Simulation summary

DFT-PBEsol predicts that TiO2 (titanium oxide) (space group P3_221) (ε_biax = +1.6% in the (0001) plane) has a strain energy of 1.935 meV/atom and an average in-plane normal stress (+ tensile, − compressive) of 1.098 GPa.
DFT-PBE predicts that an isolated sheet of SnSe (tin selenide) (biaxially strained in plane by +1.2%) has a strain energy of 1.698 meV/atom and an avg. in-plane σ2D (tension > 0) of 0.550 N/m.
SCAN gives GaBP2 (space group P3m1) (uniaxial strain ε = -1% along [0001]) a strain energy of 1.668 meV/atom and an applied uniaxial stress (σ > 0 for tension) of -3.182 GPa.
PET-OMat-S (machine-learned potential) predicts that Cu2GaAlO4 (copper gallium aluminum oxide) (space group C2/m) (ε_biax = -1% in the (001) plane) has a strain energy of 2.615 meV/atom and an average in-plane normal stress (+ tensile, − compressive) of -3.882 GPa.
PET-OMAD-S+D3(BJ) (machine-learned potential) predicts that In4SeS3 (space group P-3m1) (ε_biax = +2% in the (0001) plane) has a strain energy of 5.566 meV/atom and an average in-plane normal stress (+ tensile, − compressive) of 1.683 GPa.
LAK gives Pb3SnS4 (space group P4/mmm) (+1.6% biaxial strain in the (110) plane) a strain energy of 5.536 meV/atom and an average in-plane normal stress (+ tensile, − compressive) of 1.922 GPa.
revPBE gives CdZn5O6 (cadmium zinc oxide) (space group Cm) (ε_biax = +2.4% in the (100) plane) a strain energy of 9.167 meV/atom and an average in-plane normal stress (+ tensile, − compressive) of 4.690 GPa.
PET-MAD-S 1.6 (machine-learned potential) gives rock-salt HfC (space group Fm-3m) (+0.5% biaxial strain in the (110) plane) a strain energy of 0.946 meV/atom and an average in-plane normal stress (+ tensile, − compressive) of 2.437 GPa.
PET-OMat-S (machine-learned potential) predicts that the Mn-Pt-Pd compound Mn2PtPd5 (space group P4/mmm) (ε_biax = +1.6% in the (110) plane) has a strain energy of 5.863 meV/atom and an average in-plane normal stress (+ tensile, − compressive) of 3.870 GPa.
SevenNet-l3i5 (machine-learned potential) predicts that Cr2MnSb3 (chromium manganese antimonide) (space group P-3m1) (ε_biax = +1% in the (0001) plane) has a strain energy of 1.244 meV/atom and an average in-plane normal stress (+ tensile, − compressive) of 1.016 GPa.
MACE-MPA-0 (machine-learned potential) gives TaNb3V2C3 (tantalum niobium vanadium carbide) (space group Cm) ([001], [010] shear strain component = +6.75%) a strain energy of 10.72 meV/atom and a shear stress component of 3.886 GPa.
PET-OMat-S (machine-learned potential) predicts that Ti3HfCN3 (space group R3m) (ε_biax = +2% in the (0001) plane) has a strain energy of 12.77 meV/atom and an average in-plane normal stress (+ tensile, − compressive) of 9.731 GPa.